| Formula | Symmetry | Functional | Remark | Result |
|---|---|---|---|---|
| ThOI₂ | R3m, rhombohedral | MACE-MPA-0+D3(BJ) (machine-learned potential) | - | elastic stiffness c44 14.76 GPa; Poisson's ratio (Voigt–Reuss–Hill average) 0.296 |
| Zr4InGe | P4/mcc | MACE-MPA-0 (machine-learned potential) | - | elastic stiffness c44 61.04 GPa; Poisson's ratio (Voigt–Reuss–Hill average) 0.294 |
| TaNbCN | P3m1, trigonal | MACE-MPA-0 (machine-learned potential) | - | elastic stiffness c44 61.21 GPa; Poisson's ratio (Voigt–Reuss–Hill average) 0.334; longitudinal wave speed cL in a polycrystal 6.257 km/s; speed of sound (shear waves, polycrystal) 3.121 km/s; Debye temperature from elastic constants 464.4 K |
| AgIn₃P₂Te₂ | P4̄m2, tetragonal | PET-MAD-S 1.6 (machine-learned potential) | - | elastic stiffness c44 23.88 GPa; Poisson's ratio (Voigt–Reuss–Hill average) 0.333 |
| LuTi₂Ir₂ | Fmmm, orthorhombic | SevenNet-0 (machine-learned potential) | doubtful: it relaxed to a cell whose proportions differ from the given one's by over 8% | elastic stiffness c44 35.26 GPa; Poisson's ratio (Voigt–Reuss–Hill average) 0.395; longitudinal wave speed cL in a polycrystal 3.925 km/s; speed of sound (shear waves, polycrystal) 1.637 km/s; Debye temperature from elastic constants 208.1 K |
| NbRhCoGa | I4̄m2, tetragonal | SevenNet-0 (machine-learned potential) | doubtful: it relaxed to a cell whose proportions differ from the given one's by over 8% | elastic stiffness c44 33.51 GPa; Poisson's ratio (Voigt–Reuss–Hill average) 0.429 |
| hexagonal Pd₂Ge | - | PET-OMat-S (machine-learned potential) | - | elastic stiffness c44 73.52 GPa; Poisson's ratio (Voigt–Reuss–Hill average) 0.390; longitudinal wave speed cL in a polycrystal 4.367 km/s; speed of sound (shear waves, polycrystal) 1.854 km/s; Debye temperature from elastic constants 250.7 K |
| Co₃Ag₂Cu₃ | P3m1, trigonal | EAM (force field) | - | elastic stiffness c44 31.02 GPa; Poisson's ratio (Voigt–Reuss–Hill average) 0.368 |
| YInSe2 | R3m | MACE-MPA-0 (machine-learned potential) | - | elastic stiffness c44 11.20 GPa; Poisson's ratio (Voigt–Reuss–Hill average) 0.269; longitudinal wave speed cL in a polycrystal 3.184 km/s; speed of sound (shear waves, polycrystal) 1.790 km/s; Debye temperature from elastic constants 191.4 K |
| RbLiGeF₆ | P312, trigonal | SevenNet-l3i5 (machine-learned potential) | - | elastic stiffness c44 14.25 GPa; Poisson's ratio (Voigt–Reuss–Hill average) 0.290; longitudinal wave speed cL in a polycrystal 3.864 km/s; speed of sound (shear waves, polycrystal) 2.102 km/s; Debye temperature from elastic constants 275.9 K |
| Ba₂AuO₄ | I4/mmm, tetragonal | MACE-MPA-0 (machine-learned potential) | - | elastic stiffness c44 28.28 GPa; Poisson's ratio (Voigt–Reuss–Hill average) 0.293; longitudinal wave speed cL in a polycrystal 3.948 km/s; speed of sound (shear waves, polycrystal) 2.137 km/s; Debye temperature from elastic constants 275.2 K |
| CdGaAsSe | R3m, rhombohedral | r2SCAN meta-GGA | - | elastic stiffness c44 24.29 GPa; Poisson's ratio (Voigt–Reuss–Hill average) 0.296; longitudinal wave speed cL in a polycrystal 4.248 km/s; speed of sound (shear waves, polycrystal) 2.288 km/s; Debye temperature from elastic constants 258.3 K |
| TaW₄Mo₅ | P4/mmm, tetragonal | PET-MAD-S 1.6 (machine-learned potential) | - | elastic stiffness c44 94.80 GPa; Poisson's ratio (Voigt–Reuss–Hill average) 0.299; longitudinal wave speed cL in a polycrystal 4.876 km/s; speed of sound (shear waves, polycrystal) 2.611 km/s; Debye temperature from elastic constants 344.1 K |
| BaCu₂Al | P6₃/mmc, hexagonal | PET-OMat-S (machine-learned potential) | - | elastic stiffness c44 8.63 GPa; Poisson's ratio (Voigt–Reuss–Hill average) 0.314; longitudinal wave speed cL in a polycrystal 3.724 km/s; speed of sound (shear waves, polycrystal) 1.938 km/s; Debye temperature from elastic constants 226.6 K |
| CsRu₂P₂ | I4/mmm, tetragonal | SevenNet-0 (machine-learned potential) | - | elastic stiffness c44 8.98 GPa; Poisson's ratio (Voigt–Reuss–Hill average) 0.334; longitudinal wave speed cL in a polycrystal 3.619 km/s; speed of sound (shear waves, polycrystal) 1.807 km/s; Debye temperature from elastic constants 211.8 K |
| Zr₄NbN₄ | I4/m, tetragonal | PET-MAD-S 1.6 (machine-learned potential) | - | elastic stiffness c44 101.1 GPa; Poisson's ratio (Voigt–Reuss–Hill average) 0.258; longitudinal wave speed cL in a polycrystal 7.120 km/s; speed of sound (shear waves, polycrystal) 4.066 km/s; Debye temperature from elastic constants 571.0 K |
| ZrIrAs | P6̄m2, hexagonal | PET-MAD-S 1.6 (machine-learned potential) | - | elastic stiffness c44 79.32 GPa; Poisson's ratio (Voigt–Reuss–Hill average) 0.344; longitudinal wave speed cL in a polycrystal 4.807 km/s; speed of sound (shear waves, polycrystal) 2.344 km/s; Debye temperature from elastic constants 305.8 K |
| BaZnAl₂ | R3̄m, rhombohedral | PET-MAD-S 1.6 (machine-learned potential) | - | elastic stiffness c44 26.73 GPa; Poisson's ratio (Voigt–Reuss–Hill average) 0.255; longitudinal wave speed cL in a polycrystal 4.271 km/s; speed of sound (shear waves, polycrystal) 2.450 km/s; Debye temperature from elastic constants 274.0 K |
| Ti₄CuAl₃ | R3m, rhombohedral | EAM (force field) | - | elastic stiffness c44 18.67 GPa; Poisson's ratio (Voigt–Reuss–Hill average) 0.351; longitudinal wave speed cL in a polycrystal 5.246 km/s; speed of sound (shear waves, polycrystal) 2.514 km/s; Debye temperature from elastic constants 327.8 K |
| SrPtIn | P6̄2m, hexagonal | SevenNet-0 (machine-learned potential) | - | elastic stiffness c44 24.23 GPa; Poisson's ratio (Voigt–Reuss–Hill average) 0.371; longitudinal wave speed cL in a polycrystal 3.248 km/s; speed of sound (shear waves, polycrystal) 1.469 km/s; Debye temperature from elastic constants 168.9 K |
| Zr₂Ge | P6̄2m, hexagonal | SevenNet-l3i5 (machine-learned potential) | - | elastic stiffness c44 50.21 GPa; Poisson's ratio (Voigt–Reuss–Hill average) 0.367; longitudinal wave speed cL in a polycrystal 4.845 km/s; speed of sound (shear waves, polycrystal) 2.219 km/s; Debye temperature from elastic constants 271.9 K |
| RhCu₄Zn₅ | P4/mmm, tetragonal | MACE-MPA-0 (machine-learned potential) | - | elastic stiffness c44 80.32 GPa; Poisson's ratio (Voigt–Reuss–Hill average) 0.341 |
| Au8Ag | I4/mmm | PET-OMat-S (machine-learned potential) | - | elastic stiffness c44 14.76 GPa; Poisson's ratio (Voigt–Reuss–Hill average) 0.462; longitudinal wave speed cL in a polycrystal 2.858 km/s; speed of sound (shear waves, polycrystal) 0.759 km/s; Debye temperature from elastic constants 98.49 K |
| LiCd₂GaTe₄ | I4̄2m, tetragonal | PET-MAD-S 1.6 (machine-learned potential) | - | elastic stiffness c44 20.05 GPa; max. Γ phonon freq. (computed cell) 309.9 cm-1; Poisson's ratio (Voigt–Reuss–Hill average) 0.318; longitudinal wave speed cL in a polycrystal 3.140 km/s; speed of sound (shear waves, polycrystal) 1.623 km/s; Debye temperature from elastic constants 169.5 K |
| Ba₃Pt₇Ga₂ | C2/m, monoclinic | MACE-MPA-0 (machine-learned potential) | - | elastic stiffness c44 33.73 GPa; Poisson's ratio (Voigt–Reuss–Hill average) 0.325; longitudinal wave speed cL in a polycrystal 3.432 km/s; speed of sound (shear waves, polycrystal) 1.749 km/s; Debye temperature from elastic constants 211.7 K |
| InGaCrAlO₆ | R3, rhombohedral | SevenNet-l3i5 (machine-learned potential) | - | elastic stiffness c44 86.10 GPa; max. Γ phonon freq. (computed cell) 646.8 cm-1; mixing energy relative to In₂CrAlO₆ and Ga₂CrAlO₆ in the R3 structure 17.68 meV/atom; Poisson's ratio (Voigt–Reuss–Hill average) 0.297; longitudinal wave speed cL in a polycrystal 7.372 km/s; speed of sound (shear waves, polycrystal) 3.962 km/s |
| ScCu3Ga2 | P63/mmc | MACE-MPA-0 (machine-learned potential) | - | elastic stiffness c44 23.86 GPa; Poisson's ratio (Voigt–Reuss–Hill average) 0.343; longitudinal wave speed cL in a polycrystal 4.602 km/s; speed of sound (shear waves, polycrystal) 2.253 km/s; Debye temperature from elastic constants 306.7 K |
| TiRh₂Co | C2/m, monoclinic | r2SCAN meta-GGA | doubtful | elastic stiffness c44 126.0 GPa; Poisson's ratio (Voigt–Reuss–Hill average) 0.308; longitudinal wave speed cL in a polycrystal 6.005 km/s; speed of sound (shear waves, polycrystal) 3.163 km/s; Debye temperature from elastic constants 441.9 K |
| Ru₂ZnO₆ | P4₂/mnm, tetragonal | MACE-MPA-0 (machine-learned potential) | - | elastic stiffness c44 64.34 GPa; Poisson's ratio (Voigt–Reuss–Hill average) 0.346 |
| CaMg₂Cu₄ | I4/mcm, tetragonal | SevenNet-0 (machine-learned potential) | - | elastic stiffness c44 22.58 GPa; Poisson's ratio (Voigt–Reuss–Hill average) 0.410; longitudinal wave speed cL in a polycrystal 4.135 km/s; speed of sound (shear waves, polycrystal) 1.611 km/s; Debye temperature from elastic constants 208.9 K |
| RbNa₂Au₃Sb₂ | R3̄m, rhombohedral | SevenNet-l3i5+D3(BJ) (machine-learned potential) | - | elastic stiffness c44 16.65 GPa; max. Γ phonon freq. (computed cell) 196.1 cm-1; Poisson's ratio (Voigt–Reuss–Hill average) 0.339; longitudinal wave speed cL in a polycrystal 2.413 km/s; speed of sound (shear waves, polycrystal) 1.192 km/s; Debye temperature from elastic constants 133.9 K |
| CoPt₅Cu₄ | P4/mmm, tetragonal | MACE-MPA-0 (machine-learned potential) | - | elastic stiffness c44 98.12 GPa; Poisson's ratio (Voigt–Reuss–Hill average) 0.328; longitudinal wave speed cL in a polycrystal 4.275 km/s; speed of sound (shear waves, polycrystal) 2.164 km/s; Debye temperature from elastic constants 301.3 K |